r2SCAN run on Nb1 Ni9 Y2 in P4/mmm finished: Y-4d N(EF) per eV per Y atom = 0.088, Nb-4d N(EF) per eV per Nb atom = 0.19, Ni-3d N(EF) per eV per Ni atom = 0.20
r2SCAN run on Ga4 Rh2 Sr3 in C2/m finished: average net Bader charge per Sr atom = 1.33 e, average net Bader charge per Rh atom = -1.08 e, average net Bader charge per Ga atom = -0.46 e